First-principles data

Compound & Symmetry & System & Functional & Result \\
\hline
hexagonal Mo₂AlN & P6₃/mmc & - & DFT-PBE & density of states within about 0.2 eV of the Fermi energy 0.786 states/eV per atom \\
rock-salt ScSb & Fm-3m & - & DFT-PBEsol & density of states within about 0.2 eV of the Fermi energy 0.183 states/eV per atom; avg. Fermi velocity v_F 7.003 10⁵ m/s; ħω_p (directional average) 3.052 eV; directionally averaged resistivity–mean free path product 37.29 10⁻¹⁶ Ω m² \\
tetragonal W₃Ta & P4₂/mmc & in the W₃Mo lattice & DFT-PBE & density of states within about 0.2 eV of the Fermi energy 0.625 states/eV per atom \\
α-Sn & Fd-3m & +4.5% biaxial strain in the (001) plane & DFT-r2SCAN & density of states within about 0.2 eV of the Fermi energy 0.069 states/eV per atom; E_strain 27.39 meV/atom; average of the two in-plane principal stresses (tension taken as positive) 2.556 GPa \\